DFT results

wurtzite gallium mononitride [P63mc], Be(Ga)-V(N) complex, net spin 1 μB at charge +1 and 0 μB at charge 0; HSE06 + one-dimensional multiphonon theory (remark: one charge is never the lowest (negative U); other routes probably dominate; such values missed their lab check badly, and real capture can be far faster); hole capture cross section by direct multiphonon emission at 150 K for the defect in charge state 0: 1.3e-16 cm²; hole capture cross section by direct multiphonon emission at 450 K for the defect in charge state 0: 5.8e-17 cm²; direct multiphonon rate coefficient for hole capture at T = 300 K into the defect with initial charge q = 0: 8.2e-10 cm³/s; E_a of the hole-capture cross-section σ_p(T) around 300 K (initial charge state q = 0): -0.02 eV
rutile tin(IV) oxide [P42/mnm], point defect C(O), net spin 0 μB at charge 0 and 1 μB at charge -1; HSE06 + one-dimensional multiphonon theory (remark: one charge is never the lowest (negative U); a lower electronic state was found; other routes probably dominate; such values missed their lab check badly, and real capture can be far faster); hole capture cross section by direct multiphonon emission at 150 K for the defect in charge state -1: 5.3e-19 cm²; hole capture cross section by direct multiphonon emission at 450 K for the defect in charge state -1: 5.9e-18 cm²; direct multiphonon rate coefficient for hole capture at T = 300 K into the defect with initial charge q = -1: 1.4e-11 cm³/s; E_a of the hole-capture cross-section σ_p(T) around 300 K (initial charge state q = -1): 0.07 eV